Calculated properties

formula  symmetry  method  remark  energy of mixing from MgB2 and ScB2 in the P6/mmm structure [meV/atom]
MgScB4  Pmmm  r²SCAN  doubtful: it includes the strain energy of another functional's geometry  -6.648